At the r2SCAN level, BaAuSi in P-6m2 shows an absorption of a small sphere in water (400 to 700 nm) of 34 μm²/μm³ and an absorption of a small sphere in water (700 to 1350 nm) of 5.1 μm²/μm³.
According to r2SCAN, Hf2Pd in Fd-3m has an absorption of a small sphere in water (400 to 700 nm) of 14 μm²/μm³ and an absorption of a small sphere in water (700 to 1350 nm) of 5.7 μm²/μm³.
At the r2SCAN level, Au₂Be in I4/mmm shows an absorption of a small sphere in water (400 to 700 nm) of 30 μm²/μm³ and an absorption of a small sphere in water (700 to 1350 nm) of 1.2 μm²/μm³.
At the r2SCAN level, ScNiPdSi₃ in I4/mmm shows an absorption of a small sphere in water (400 to 700 nm) of 14 μm²/μm³ and an absorption of a small sphere in water (700 to 1350 nm) of 6.0 μm²/μm³.
According to r2SCAN, NbPd₆Ag in P4/mmm has an absorption of a small sphere in water (400 to 700 nm) of 9.6 μm²/μm³ and an absorption of a small sphere in water (700 to 1350 nm) of 2.7 μm²/μm³.
At the r2SCAN level, Y₆BiAs₃S₂ in C2/m shows an absorption of a small sphere in water (400 to 700 nm) of 10 μm²/μm³ and an absorption of a small sphere in water (700 to 1350 nm) of 16 μm²/μm³.
At the r2SCAN level, La3IrIn3Ge2 in P-62m shows an absorption of a small sphere in water (400 to 700 nm) of 10 μm²/μm³ and an absorption of a small sphere in water (700 to 1350 nm) of 3.0 μm²/μm³.
According to r2SCAN, MgZrZnGa in Pmmm has an absorption of a small sphere in water (400 to 700 nm) of 14 μm²/μm³ and an absorption of a small sphere in water (700 to 1350 nm) of 6.5 μm²/μm³.
At the r2SCAN level, LaNb₂Ge₂ in I4/mmm shows an absorption of a small sphere in water (400 to 700 nm) of 12 μm²/μm³ and an absorption of a small sphere in water (700 to 1350 nm) of 4.0 μm²/μm³.
At the r2SCAN level, Ni₇Si₂Sb in I4/mmm shows an absorption of a small sphere in water (400 to 700 nm) of 21 μm²/μm³ and an absorption of a small sphere in water (700 to 1350 nm) of 5.1 μm²/μm³.
At the r2SCAN level, Zr₃Zn₃C in Fd-3m shows an absorption of a small sphere in water (400 to 700 nm) of 16 μm²/μm³ and an absorption of a small sphere in water (700 to 1350 nm) of 4.9 μm²/μm³.
At the r2SCAN level, Ta3Fe in P4/mmm shows an absorption of a small sphere in water (400 to 700 nm) of 13 μm²/μm³ and an absorption of a small sphere in water (700 to 1350 nm) of 4.0 μm²/μm³.
At the r2SCAN level, Ca₄Pt₂Cu in R-3m shows an absorption of a small sphere in water (400 to 700 nm) of 29 μm²/μm³ and an absorption of a small sphere in water (700 to 1350 nm) of 7.5 μm²/μm³.
According to r2SCAN, Zr₆ZnSn in Pm-3 has an absorption of a small sphere in water (400 to 700 nm) of 17 μm²/μm³ and an absorption of a small sphere in water (700 to 1350 nm) of 3.8 μm²/μm³.
According to r2SCAN, Au₆GaGe₂ in C2/m has an absorption of a small sphere in water (400 to 700 nm) of 16 μm²/μm³ and an absorption of a small sphere in water (700 to 1350 nm) of 2.8 μm²/μm³.
At the r2SCAN level, Y₃Cu₃Al₈ in Immm shows an absorption of a small sphere in water (400 to 700 nm) of 11 μm²/μm³ and an absorption of a small sphere in water (700 to 1350 nm) of 4.6 μm²/μm³.
At the r2SCAN level, YMg₃Pd₁₂ in P4/mmm shows an absorption of a small sphere in water (400 to 700 nm) of 17 μm²/μm³ and an absorption of a small sphere in water (700 to 1350 nm) of 6.7 μm²/μm³.
According to r2SCAN, Ca₂PtAl₄Ge₂ in I4/mmm has an absorption of a small sphere in water (400 to 700 nm) of 8.3 μm²/μm³ and an absorption of a small sphere in water (700 to 1350 nm) of 4.1 μm²/μm³.
According to r2SCAN, Sc₄Mg₃Pd in P4/mmm has an absorption of a small sphere in water (400 to 700 nm) of 26 μm²/μm³ and an absorption of a small sphere in water (700 to 1350 nm) of 7.6 μm²/μm³.
At the r2SCAN level, HfTi2AuN in P4/mmm shows an absorption of a small sphere in water (400 to 700 nm) of 15 μm²/μm³ and an absorption of a small sphere in water (700 to 1350 nm) of 4.4 μm²/μm³.
According to r2SCAN, Ti₂MoNi in P4/mmm has an absorption of a small sphere in water (400 to 700 nm) of 11 μm²/μm³ and an absorption of a small sphere in water (700 to 1350 nm) of 4.1 μm²/μm³.
According to r2SCAN, Sc₄GeTe₃ in I4/mmm has an absorption of a small sphere in water (400 to 700 nm) of 15 μm²/μm³ and an absorption of a small sphere in water (700 to 1350 nm) of 10 μm²/μm³.
At the r2SCAN level, CaSc3Ga4 in P4/mmm shows an absorption of a small sphere in water (400 to 700 nm) of 13 μm²/μm³ and an absorption of a small sphere in water (700 to 1350 nm) of 4.2 μm²/μm³.
At the r2SCAN level, La3Ir2In3 in P-62m shows an absorption of a small sphere in water (400 to 700 nm) of 17 μm²/μm³ and an absorption of a small sphere in water (700 to 1350 nm) of 5.4 μm²/μm³.
According to r2SCAN, Cu₃Ag₂Al₈ in Cmmm has an absorption of a small sphere in water (400 to 700 nm) of 8.7 μm²/μm³ and an absorption of a small sphere in water (700 to 1350 nm) of 7.3 μm²/μm³.
At the r2SCAN level, MgPt₁₂B₄ in Im-3 shows an absorption of a small sphere in water (400 to 700 nm) of 15 μm²/μm³ and an absorption of a small sphere in water (700 to 1350 nm) of 3.5 μm²/μm³.
According to r2SCAN, Ba₂SrCaAu in P4/mmm has an absorption of a small sphere in water (400 to 700 nm) of 59 μm²/μm³ and an absorption of a small sphere in water (700 to 1350 nm) of 7.1 μm²/μm³.
At the r2SCAN level, YMg₃Ag₂ in P6₃/mmc shows an absorption of a small sphere in water (400 to 700 nm) of 22 μm²/μm³ and an absorption of a small sphere in water (700 to 1350 nm) of 4.2 μm²/μm³.
According to r2SCAN, Zr3Au4Ge2 in P-62m has an absorption of a small sphere in water (400 to 700 nm) of 10 μm²/μm³ and an absorption of a small sphere in water (700 to 1350 nm) of 4.7 μm²/μm³.
According to r2SCAN, Zr₃PdIn₄ in P4/mmm has an absorption of a small sphere in water (400 to 700 nm) of 15 μm²/μm³ and an absorption of a small sphere in water (700 to 1350 nm) of 6.8 μm²/μm³.
According to r2SCAN+rVV10, SrAg₂Sb₂ in I4/mmm has an absorption of a small sphere in water (400 to 700 nm) of 11 μm²/μm³ and an absorption of a small sphere in water (700 to 1350 nm) of 7.7 μm²/μm³.
According to r2SCAN, Rh₄Zn₃Ga in I4/mmm has an absorption of a small sphere in water (400 to 700 nm) of 18 μm²/μm³ and an absorption of a small sphere in water (700 to 1350 nm) of 8.3 μm²/μm³.